Relaxed structures from a DFT study of the reaction H* + H* → H2(g) (recombinative desorption) at two bonded surface atoms (Ga-H and N-H) on otherwise clean GaAs(110)

They can include metastable forms and reference structures, such as a clean host or a free molecule. Learned potentials proposed many of the starting structures, and made any amorphous part.

A slab (As29Ga30H14N), relaxed in r2SCAN+rVV10 with the first 24 atoms held:
74
Lattice="11.9806 0 0 0 11.2954 0 0 0 25" pbc="T T F"
H 0 0.529 6.033
H 3.994 0.529 6.033
H 7.987 0.529 6.033
H 1.997 3.73 6
H 5.99 3.73 6
H 9.984 3.73 6
H 0 6.176 6.033
H 3.994 6.176 6.033
H 7.987 6.176 6.033
H 1.997 9.378 6
H 5.99 9.378 6
H 9.984 9.378 6
As 0 1.412 7.282
As 3.994 1.412 7.282
As 7.987 1.412 7.282
Ga 1.997 2.824 7.282
Ga 5.99 2.824 7.282
Ga 9.984 2.824 7.282
As 0 7.06 7.282
As 3.994 7.06 7.282
As 7.987 7.06 7.282
Ga 1.997 8.472 7.282
Ga 5.99 8.472 7.282
Ga 9.984 8.472 7.282
Ga 4.004 5.575 9.238
Ga 11.975 5.582 9.248
Ga 3.994 11.203 9.223
Ga 7.994 11.22 9.242
Ga 11.972 11.216 9.241
As 1.995 4.178 9.278
As 5.996 4.164 9.287
As 9.982 4.165 9.299
Ga 7.983 5.584 9.251
As 1.99 9.804 9.295
As 5.998 9.806 9.296
As 9.982 9.789 9.305
As 4 1.352 11.201
Ga 1.987 2.747 11.228
As 7.987 1.315 11.258
As 11.978 1.315 11.261
Ga 9.978 2.737 11.269
Ga 6.009 2.758 11.262
As 0.009 6.943 11.296
As 7.969 6.941 11.306
As 3.998 6.974 11.255
Ga 2.002 8.386 11.269
Ga 5.986 8.402 11.282
Ga 9.978 8.359 11.281
Ga 4.007 0.022 13.243
As 2.048 4.165 13.237
As 5.956 4.08 13.291
As 9.976 4.13 13.294
Ga 4.052 5.593 13.299
As 2.03 9.842 13.264
As 9.97 9.822 13.254
As 5.983 9.864 13.285
Ga 0.004 11.21 13.306
Ga 7.988 11.278 13.344
Ga -0.001 5.543 13.362
Ga 7.947 5.525 13.369
N 3.906 1.36 14.721
Ga 2.119 2.232 14.658
Ga 2.009 7.976 14.8
Ga 5.987 7.993 14.816
Ga 9.981 7.98 14.807
Ga 9.931 2.289 14.885
Ga 5.702 2.484 15.144
As 0.087 1.115 15.464
As 7.852 1.136 15.472
As 0.008 6.805 15.482
As 3.999 6.787 15.469
As 7.98 6.803 15.485
H 3.857 0.783 15.567
H 5.268 3.133 16.493
